Relaxed structures from a DFT study of interstitial Ag at the Zn core of the 30° Shockley partial in ZnS (F-43m)

They can include metastable forms and reference structures, such as a clean host or a free molecule. Learned potentials proposed many of the starting structures, and made any amorphous part.

Carriers that the clean core traps (288 S and 288 Zn atoms, charge +1, net moment 1 μB), relaxed in r2SCAN:
576
Lattice="20.4859 -18.6917 0.9476 19.2474 18.6917 -1.1336 0 0 15.2456" pbc="T T T"
Zn 12.669 9.679 -0.466
Zn 25.898 9.758 -0.526
S 12.693 12.036 -0.464
S 25.892 12.07 -0.485
S 21.55 5.832 -0.365
Zn 17.106 6.579 -0.367
Zn 23.729 6.636 -0.424
S 17.098 8.919 -0.401
S 23.71 8.956 -0.442
Zn 19.299 9.707 -0.395
S 19.315 12.042 -0.376
Zn 14.912 12.796 -0.39
Zn 21.517 12.841 -0.403
Zn 21.61 3.507 -0.28
S 21.557 15.173 -0.339
Zn 17.183 15.933 -0.302
S 24.025 -0.401 -0.075
Zn 13.029 0.358 -0.06
Zn 19.615 0.387 -0.087
Zn 26.153 0.441 -0.107
S 22.008 -3.501 0.094
Zn 17.567 -2.731 0.103
Zn 24.2 -2.739 0.114
S 15.393 -3.522 0.189
S 28.752 -3.443 0.217
Zn 15.446 -5.842 0.261
Zn 28.738 -5.829 0.304
S 11.002 -0.557 0.297
S 13.27 -6.662 0.388
Zn 11.036 -2.807 0.426
Zn 30.992 -2.779 0.539
Zn 8.849 -5.858 0.557
S 8.835 -3.553 0.636
S 35.445 -3.548 0.626
Zn 4.515 -2.711 0.744
S 31.182 -0.402 0.809
S 37.779 -0.417 0.757
Zn 9.02 0.384 0.849
Zn 35.611 0.378 0.803
S 4.598 -0.375 0.854
Zn 2.429 0.41 0.913
S 35.749 2.707 0.985
Zn 4.825 3.524 1.081
Zn 31.47 3.6 1.115
S 9.301 2.708 1.168
S 31.447 5.893 1.185
Zn 7.111 6.614 1.229
Zn 29.256 0.627 1.316
S 29.255 2.871 1.348
Zn 11.563 3.385 1.426
S 11.555 5.764 1.397
Zn 27.019 6.686 1.356
S 13.775 8.903 1.448
S 27.01 8.989 1.37
Zn 24.808 12.865 1.431
S 18.237 5.82 1.546
S 24.85 5.858 1.479
Zn 13.764 6.547 1.486
Zn 20.428 6.607 1.539
S 20.411 8.937 1.51
Zn 15.984 9.68 1.501
Zn 22.604 9.736 1.469
S 16.009 12.026 1.516
S 22.61 12.062 1.495
Zn 18.219 12.813 1.533
S 16.114 2.703 1.596
S 22.733 2.718 1.635
Zn 18.3 3.486 1.629
Zn 24.883 3.544 1.555
S 18.266 15.152 1.597
Zn 20.478 15.958 1.577
S 20.734 -0.401 1.833
S 27.325 -0.384 1.827
Zn 16.331 0.374 1.831
Zn 22.896 0.395 1.815
S 14.18 -0.418 1.882
S 23.084 -15.946 2.02
S 18.69 -3.509 2.015
S 25.358 -3.485 2.038
Zn 20.873 -2.732 1.989
Zn 18.71 -15.177 2.059
S 18.765 -12.846 2.13
S 25.372 -12.825 2.106
Zn 20.971 -12.054 2.098
S 20.988 -9.718 2.122
Zn 23.192 -8.942 2.122
S 23.187 -6.599 2.09
Zn 18.748 -5.838 2.097
Zn 25.39 -5.839 2.124
Zn 27.566 -2.752 2.085
Zn 14.273 -2.738 2.094
Zn 14.413 -12.047 2.217
S 27.619 -9.721 2.181
Zn 16.588 -8.943 2.175
S 16.559 -6.621 2.163
S 29.85 -6.607 2.227
S 14.394 -9.739 2.263
Zn 29.837 -8.977 2.273
Zn 12.164 -5.895 2.304
S 12.133 -3.601 2.311
Zn 9.969 -8.943 2.397
S 9.953 -6.638 2.448
Zn 32.077 -5.886 2.385
S 32.114 -3.522 2.447
Zn 34.356 -2.776 2.534
S 5.586 -3.504 2.636
Zn 7.796 -2.707 2.563
S 7.854 -0.382 2.708
S 34.488 -0.428 2.698
Zn 32.358 0.424 2.737
Zn 38.886 0.39 2.671
S 1.328 -0.394 2.811
Zn 5.704 0.415 2.768
Zn 34.7 3.518 2.9
S 32.484 2.733 3.003
S 5.925 2.751 2.986
Zn 8.176 3.481 3.063
S 8.213 5.835 3.14
Zn 30.35 6.674 3.106
S 10.454 8.924 3.245
Zn 28.117 3.64 3.266
S 28.141 5.925 3.251
Zn 10.444 6.557 3.286
Zn 12.669 9.679 3.346
Zn 25.898 9.758 3.286
S 12.693 12.036 3.348
S 25.892 12.07 3.326
S 12.753 2.671 3.377
S 14.905 5.801 3.404
S 21.55 5.833 3.447
Zn 17.106 6.579 3.445
Zn 23.729 6.636 3.388
S 17.098 8.919 3.41
S 23.71 8.955 3.37
Zn 19.299 9.707 3.416
S 19.315 12.042 3.435
Zn 14.912 12.796 3.421
Zn 21.517 12.841 3.408
S 19.437 2.713 3.549
S 26.006 2.748 3.466
Zn 14.954 3.457 3.478
Zn 21.61 3.507 3.532
S 21.557 15.173 3.473
Zn 17.183 15.933 3.509
S 24.025 -0.4 3.737
Zn 19.616 0.387 3.725
Zn 26.153 0.444 3.705
S 17.451 -0.404 3.75
Zn 13.03 0.358 3.752
Zn 21.996 -15.167 3.93
S 22.008 -3.502 3.906
Zn 17.567 -2.731 3.914
Zn 24.199 -2.738 3.925
S 19.783 -15.967 3.957
S 22.062 -12.83 4
Zn 17.684 -12.056 4.043
Zn 24.276 -12.052 4.012
S 24.303 -9.706 4.03
Zn 19.884 -8.944 4.029
S 19.865 -6.612 4.004
S 26.525 -6.585 4.041
Zn 22.06 -5.84 3.99
S 15.393 -3.522 4.001
S 28.752 -3.441 4.029
S 15.481 -12.854 4.112
S 17.685 -9.73 4.075
Zn 26.515 -8.944 4.079
Zn 15.446 -5.842 4.072
Zn 28.738 -5.827 4.116
S 11.001 -0.558 4.101
Zn 13.291 -8.967 4.179
S 13.27 -6.662 4.2
Zn 11.036 -2.807 4.237
S 11.08 -9.715 4.289
Zn 8.849 -5.858 4.369
S 8.835 -3.553 4.447
S 35.446 -3.549 4.437
Zn 30.992 -2.779 4.35
Zn 4.515 -2.711 4.555
S 31.181 -0.402 4.62
S 37.779 -0.417 4.569
Zn 35.611 0.378 4.615
S 4.599 -0.375 4.666
Zn 2.429 0.41 4.725
Zn 9.021 0.384 4.661
S 35.749 2.707 4.796
Zn 4.825 3.524 4.893
Zn 31.471 3.6 4.926
S 9.301 2.708 4.98
S 31.447 5.893 4.997
Zn 7.111 6.614 5.04
Zn 29.257 0.629 5.128
S 29.255 2.873 5.159
Zn 11.563 3.385 5.237
S 11.555 5.764 5.209
Zn 27.019 6.687 5.168
S 27.01 8.99 5.181
Zn 24.809 12.865 5.243
S 24.851 5.858 5.291
Zn 13.764 6.547 5.298
S 13.775 8.903 5.259
S 20.411 8.937 5.321
Zn 15.984 9.68 5.313
Zn 22.604 9.736 5.281
S 16.009 12.026 5.327
S 22.611 12.062 5.307
Zn 18.219 12.813 5.344
S 16.114 2.703 5.408
S 22.733 2.719 5.447
Zn 18.3 3.486 5.44
Zn 24.884 3.544 5.368
S 18.237 5.82 5.357
Zn 20.428 6.607 5.35
S 18.266 15.152 5.409
Zn 20.478 15.958 5.388
S 20.735 -0.4 5.645
S 27.325 -0.38 5.64
Zn 16.331 0.374 5.643
Zn 22.897 0.396 5.626
S 14.18 -0.418 5.694
S 23.084 -15.946 5.831
S 18.69 -3.509 5.826
S 25.359 -3.484 5.85
Zn 20.873 -2.731 5.8
Zn 18.71 -15.177 5.87
S 18.765 -12.846 5.942
S 25.372 -12.824 5.918
Zn 20.971 -12.054 5.91
S 20.988 -9.718 5.933
Zn 23.192 -8.942 5.933
S 23.187 -6.598 5.902
Zn 18.748 -5.838 5.909
Zn 25.39 -5.838 5.936
Zn 14.273 -2.738 5.905
Zn 27.567 -2.748 5.897
Zn 14.413 -12.047 6.029
S 27.619 -9.721 5.992
Zn 16.588 -8.943 5.986
S 16.559 -6.621 5.975
S 29.85 -6.606 6.038
S 14.395 -9.739 6.074
Zn 29.837 -8.977 6.085
Zn 12.163 -5.895 6.116
S 12.133 -3.6 6.122
Zn 9.969 -8.943 6.208
Zn 32.077 -5.885 6.197
S 9.953 -6.638 6.259
S 32.115 -3.522 6.258
Zn 34.356 -2.776 6.346
S 5.586 -3.504 6.448
Zn 7.796 -2.708 6.374
S 7.855 -0.382 6.519
S 34.488 -0.428 6.509
Zn 32.358 0.423 6.548
Zn 38.886 0.39 6.483
S 1.328 -0.394 6.623
Zn 5.705 0.416 6.579
Zn 34.7 3.518 6.712
S 32.484 2.732 6.815
S 5.925 2.751 6.798
Zn 8.177 3.481 6.874
Zn 30.349 6.674 6.918
S 8.213 5.835 6.952
Zn 28.118 3.639 7.078
S 28.141 5.924 7.062
Zn 10.444 6.557 7.097
S 10.455 8.924 7.056
Zn 25.898 9.758 7.097
S 25.892 12.07 7.138
S 12.753 2.671 7.188
S 14.905 5.801 7.215
Zn 23.729 6.636 7.2
S 17.098 8.919 7.222
S 23.71 8.956 7.181
Zn 12.669 9.679 7.157
Zn 19.299 9.707 7.228
S 12.693 12.036 7.159
S 19.315 12.042 7.246
Zn 14.913 12.796 7.232
Zn 21.517 12.841 7.219
S 26.006 2.747 7.279
Zn 14.954 3.457 7.289
Zn 21.61 3.507 7.344
S 21.55 5.833 7.258
Zn 17.106 6.579 7.256
S 21.557 15.173 7.284
Zn 17.183 15.933 7.321
S 19.437 2.713 7.36
S 24.025 -0.401 7.548
Zn 19.615 0.387 7.536
Zn 26.153 0.443 7.518
S 17.451 -0.404 7.561
Zn 13.029 0.358 7.563
Zn 21.996 -15.167 7.741
S 22.008 -3.501 7.717
Zn 17.567 -2.731 7.726
Zn 24.2 -2.738 7.737
S 19.783 -15.967 7.769
S 22.062 -12.83 7.811
Zn 24.276 -12.051 7.823
S 24.303 -9.706 7.842
Zn 19.884 -8.944 7.84
S 19.865 -6.612 7.816
Zn 22.06 -5.839 7.802
S 15.393 -3.522 7.812
S 28.752 -3.44 7.84
S 15.481 -12.855 7.924
Zn 17.684 -12.056 7.855
S 17.685 -9.73 7.886
Zn 26.515 -8.944 7.89
S 26.525 -6.585 7.852
Zn 15.446 -5.842 7.884
Zn 28.738 -5.827 7.927
S 11.002 -0.557 7.921
Zn 13.291 -8.968 7.99
S 13.27 -6.662 8.011
Zn 11.036 -2.807 8.049
S 11.08 -9.715 8.1
Zn 8.849 -5.858 8.18
S 35.446 -3.549 8.249
Zn 30.993 -2.779 8.162
S 8.835 -3.553 8.259
Zn 4.515 -2.711 8.367
S 31.182 -0.403 8.432
S 37.779 -0.417 8.38
Zn 35.611 0.378 8.426
S 4.598 -0.375 8.477
Zn 2.429 0.41 8.536
Zn 9.02 0.385 8.472
S 35.749 2.707 8.607
Zn 4.825 3.524 8.704
Zn 31.47 3.598 8.737
S 9.301 2.708 8.791
S 31.447 5.892 8.808
Zn 29.257 0.625 8.94
Zn 7.111 6.614 8.852
S 29.255 2.87 8.97
Zn 11.563 3.385 9.049
S 11.555 5.764 9.02
Zn 27.019 6.686 8.979
S 27.01 8.989 8.993
S 24.851 5.858 9.102
Zn 13.764 6.547 9.109
S 13.775 8.903 9.07
S 20.411 8.937 9.132
Zn 15.984 9.68 9.124
Zn 22.604 9.736 9.092
S 16.009 12.026 9.138
S 22.61 12.062 9.118
Zn 24.808 12.865 9.054
S 16.114 2.703 9.219
Zn 24.883 3.544 9.18
S 18.237 5.82 9.169
Zn 20.428 6.607 9.162
Zn 18.219 12.813 9.156
S 18.266 15.152 9.22
Zn 20.478 15.958 9.199
S 22.733 2.718 9.258
Zn 18.3 3.486 9.252
Zn 22.897 0.396 9.438
S 14.18 -0.418 9.505
S 20.735 -0.4 9.456
S 27.325 -0.383 9.451
Zn 16.331 0.374 9.454
S 23.084 -15.946 9.643
S 18.69 -3.509 9.638
Zn 20.873 -2.731 9.611
Zn 18.71 -15.177 9.681
S 25.372 -12.824 9.729
Zn 20.971 -12.054 9.721
S 20.988 -9.718 9.745
Zn 23.192 -8.942 9.745
S 23.187 -6.599 9.713
Zn 18.748 -5.838 9.72
Zn 25.39 -5.839 9.747
S 25.358 -3.485 9.661
Zn 27.566 -2.751 9.709
Zn 14.273 -2.738 9.716
S 18.765 -12.846 9.753
Zn 14.413 -12.048 9.84
S 27.619 -9.721 9.803
Zn 16.588 -8.943 9.797
S 16.559 -6.621 9.786
S 29.851 -6.606 9.849
S 14.394 -9.739 9.886
Zn 29.837 -8.977 9.896
Zn 12.164 -5.895 9.927
S 12.133 -3.601 9.934
Zn 9.969 -8.943 10.019
Zn 32.077 -5.886 10.008
S 9.953 -6.638 10.07
S 32.115 -3.523 10.07
Zn 34.356 -2.776 10.157
Zn 7.796 -2.707 10.185
S 5.586 -3.504 10.259
S 7.854 -0.382 10.331
S 34.488 -0.428 10.32
Zn 38.886 0.39 10.294
S 1.328 -0.394 10.434
Zn 5.704 0.415 10.391
Zn 32.358 0.424 10.36
Zn 34.7 3.518 10.523
S 32.484 2.732 10.626
S 5.925 2.751 10.609
Zn 8.176 3.481 10.686
Zn 30.349 6.674 10.729
S 8.213 5.835 10.763
Zn 28.117 3.637 10.888
S 28.141 5.923 10.873
Zn 10.444 6.557 10.909
S 10.455 8.924 10.867
Zn 25.898 9.758 10.909
S 25.892 12.07 10.949
S 12.753 2.671 11
S 14.905 5.801 11.027
Zn 23.729 6.636 11.011
S 17.098 8.919 11.033
S 23.71 8.955 10.993
Zn 12.669 9.679 10.969
Zn 19.299 9.707 11.039
S 12.693 12.036 10.971
Zn 14.913 12.796 11.044
Zn 21.517 12.841 11.031
S 26.006 2.746 11.09
Zn 14.954 3.457 11.1
S 21.551 5.833 11.07
Zn 17.106 6.579 11.067
S 19.315 12.042 11.058
S 21.557 15.173 11.096
Zn 17.184 15.933 11.132
S 19.437 2.713 11.171
Zn 21.61 3.507 11.155
Zn 19.616 0.387 11.347
Zn 26.153 0.442 11.329
S 17.451 -0.404 11.373
S 24.025 -0.401 11.36
Zn 13.03 0.358 11.375
S 22.008 -3.501 11.528
Zn 17.567 -2.731 11.537
Zn 24.2 -2.738 11.548
S 19.783 -15.967 11.58
Zn 21.996 -15.167 11.553
S 22.062 -12.83 11.623
Zn 24.276 -12.052 11.635
S 19.864 -6.612 11.627
Zn 22.06 -5.839 11.613
S 15.394 -3.522 11.624
S 15.481 -12.854 11.735
Zn 17.684 -12.056 11.666
S 17.685 -9.73 11.698
S 24.303 -9.706 11.653
Zn 19.884 -8.944 11.652
Zn 26.515 -8.944 11.702
S 26.525 -6.586 11.664
Zn 15.446 -5.842 11.695
Zn 28.738 -5.828 11.738
S 28.752 -3.442 11.652
S 11.001 -0.558 11.724
Zn 13.291 -8.968 11.801
S 13.27 -6.662 11.823
S 11.08 -9.716 11.911
Zn 11.036 -2.807 11.86
Zn 8.849 -5.858 11.992
Zn 30.993 -2.779 11.973
S 8.835 -3.553 12.07
S 35.446 -3.549 12.06
Zn 4.515 -2.711 12.178
S 31.182 -0.402 12.243
S 37.779 -0.417 12.192
Zn 35.611 0.378 12.237
S 4.598 -0.375 12.289
Zn 2.429 0.41 12.348
Zn 9.021 0.384 12.284
S 35.749 2.707 12.419
Zn 4.825 3.524 12.515
Zn 31.47 3.599 12.549
S 9.301 2.708 12.602
S 31.447 5.893 12.619
Zn 7.111 6.614 12.663
Zn 29.256 0.626 12.751
S 29.255 2.87 12.782
S 11.555 5.764 12.831
Zn 27.019 6.686 12.79
S 27.01 8.989 12.804
Zn 11.563 3.385 12.86
S 24.851 5.857 12.913
Zn 13.764 6.547 12.92
S 13.775 8.903 12.882
S 20.411 8.937 12.944
Zn 15.984 9.68 12.936
Zn 22.604 9.736 12.903
S 16.009 12.026 12.95
S 22.61 12.062 12.929
Zn 24.808 12.865 12.866
S 16.114 2.703 13.031
Zn 24.883 3.543 12.99
S 18.237 5.82 12.98
Zn 20.428 6.607 12.973
Zn 18.219 12.813 12.967
S 18.266 15.152 13.031
Zn 20.477 15.958 13.011
S 22.733 2.718 13.069
Zn 18.3 3.486 13.063
Zn 22.897 0.396 13.249
S 14.18 -0.418 13.317
S 20.735 -0.4 13.267
S 27.325 -0.384 13.262
Zn 16.331 0.374 13.265
S 18.69 -3.509 13.449
Zn 20.873 -2.731 13.423
S 23.084 -15.946 13.454
Zn 18.71 -15.177 13.493
S 25.372 -12.825 13.54
Zn 20.971 -12.054 13.533
S 23.187 -6.599 13.525
Zn 18.748 -5.838 13.532
S 25.358 -3.485 13.472
Zn 27.567 -2.752 13.52
Zn 14.273 -2.738 13.528
S 18.765 -12.846 13.564
S 20.988 -9.718 13.556
S 27.619 -9.722 13.615
Zn 16.588 -8.943 13.609
Zn 23.192 -8.942 13.556
S 16.559 -6.621 13.597
Zn 25.39 -5.839 13.559
Zn 14.413 -12.047 13.652
S 14.394 -9.739 13.697
Zn 29.837 -8.977 13.708
S 29.85 -6.607 13.661
Zn 12.163 -5.895 13.739
S 12.133 -3.601 13.745
Zn 9.969 -8.943 13.831
Zn 32.077 -5.885 13.819
S 9.953 -6.638 13.882
S 32.114 -3.522 13.881
Zn 34.356 -2.776 13.968
Zn 7.796 -2.708 13.997
S 5.586 -3.504 14.07
S 7.855 -0.382 14.142
S 34.487 -0.428 14.132
Zn 38.886 0.39 14.106
S 1.328 -0.394 14.246
Zn 5.705 0.416 14.202
Zn 32.358 0.424 14.171
Zn 34.7 3.518 14.335
S 32.484 2.733 14.438
S 5.925 2.751 14.421
Zn 8.177 3.481 14.497
Zn 30.349 6.674 14.54
S 8.213 5.835 14.575
Zn 28.117 3.638 14.7
S 28.141 5.924 14.685
Zn 10.444 6.557 14.72
S 10.454 8.924 14.679
S 12.753 2.671 14.811
S 14.905 5.801 14.838
S 26.006 2.746 14.901
Zn 14.954 3.457 14.912
S 19.437 2.713 14.983
S 17.451 -0.404 15.184
S 19.783 -15.967 15.391
Zn 21.996 -15.167 15.364
S 22.062 -12.83 15.434
Zn 24.276 -12.052 15.446
S 19.864 -6.612 15.439
Zn 22.06 -5.839 15.425
S 15.481 -12.854 15.547
Zn 17.684 -12.056 15.478
S 17.685 -9.73 15.509
S 24.303 -9.706 15.464
Zn 19.884 -8.944 15.463
Zn 26.515 -8.945 15.513
S 26.525 -6.586 15.475
Zn 13.291 -8.968 15.613
S 11.08 -9.715 15.723
